## methylated a-SiO2 slab modeling SiOCH, bearing 2.8 Si-CH3 groups and 1.4 OH groups per nm², butyltrihydroxysilane adsorbed, 1.45 nm² cell, gas at 10 Pa
transition-state theory on r2SCAN+rVV10 results
remark: not checked against measurements; one patch of a glass that a learned potential made; the slab may have a lower form
log10 of the equilibrium fractional coverage of the molecular (non-dissociated) precursor state at 250 °C, ignoring its reactions: -5.8

## bare Ru(0001) versus amorphous SiO2 with 4.1 OH per nm², initial uptake of bis(cyclopentadienyl)ruthenium after the inhibitor acetic acid (100 Pa; a layer with a one-molecule gap in each cell wherever it stays), precursor at 10 Pa
transition-state theory on rev-vdW-DF2//r2SCAN+rVV10 (no better than guessing on published processes) results
remark: this method missed its lab check on sticking probabilities; first steps on ideal surfaces, not a film's selectivity; one patch of a glass that a learned potential made; the slab has a lower form; this approach missed its lab check on selectivity; uptake on Ru(0001) is rough
decadic logarithm of the uptake rate ratio r(Ru(0001))/r(SiO2) at 150 °C: -8.4

## wurtzite Al0.75Sc0.25N(0001) sandwiched between short-circuited Hf(0001) electrodes, 8 cation planes thick, ordered alloy with zigzag chains of the rarer cation, hcp Hf strained to fit the film, single domain, planes counted from the interface that the polarization points away from
r2SCAN+rVV10 results
remark: not checked against measurements; an interface reacted
N(EF) in cation plane 1: 0.17 per eV per cation
N(EF) in cation plane 2: 0.035 per eV per cation
N(EF) in cation plane 3: 0.0038 per eV per cation
N(EF) in cation plane 4: 0.00073 per eV per cation
N(EF) in cation plane 5: 0.00032 per eV per cation
N(EF) in cation plane 6: 0.0015 per eV per cation

## interstitial Ag solute atom in amorphous Si:H with c_H = 10 at.%, charge -1, Fermi level at mid-gap, mean over cells' lowest sites
r²SCAN results
remark: not checked against measurements; a learned potential made the glass
dissolution energy relative to bulk Ag: 0.35 eV
insertion energy relative to an isolated Ag atom: -2.52 eV